DFT results

[HSE06 hybrid DFT] La₃Rh₂Ag₂Ge₄ in Immm, no. 71, point defect Pd_Ag, on 1 of 6 sublattice sites: density of states within about 0.4 eV of the Fermi level = 0.441 states/eV per atom
[rVV10] Cr₃CoTe₈ in C2/m, no. 12, two-dimensional (2D) nanosheet, 2L: density of states within about 0.2 eV of the Fermi level = 0.621 states/eV per atom, spin polarisation near the Fermi level = 23.79 %, largest spin moment on one atom = 2.739 μB
[PBEsol+DMFT] perovskite CaNbO₃, (1 0 0) surface plane, 5.6 Å thick: largest lasting moment of a d shell in the paramagnet = 0.363 μB, largest instantaneous moment of a d shell = 1.491 μB, mass enhancement of the quasiparticles = 1.447
[r2SCAN meta-GGA] Cs₂Ni₃Te₄ in Fmmm, no. 69 (remark: doubtful: two programs disagree under PBEsol): energy of formation = -0.6 eV/atom
[r2SCAN meta-GGA] ordered Hf₀.₇₅Zr₀.₂₅CoNiZn in P4̄3m, no. 215: energy of formation = -0.3 eV/atom
[AM05] MgCoGe in P4/nmm, no. 129, point defect Rh_Co, on 1 of 8 sublattice sites: density of states within about 0.4 eV of the Fermi level = 0.600 states/eV per atom
[DFT (PBEsol)] Sr₄SbBr₅ in C2/m, no. 12, (0 1 0) surface plane, 9.2 Å thick: ionization energy = 3.8 eV
[r2SCAN+D3(BJ)-ATM] chalcopyrite zinc tin nitride, point defect As_N, on 1 of 16 sublattice sites: substitution energy = 1.6 eV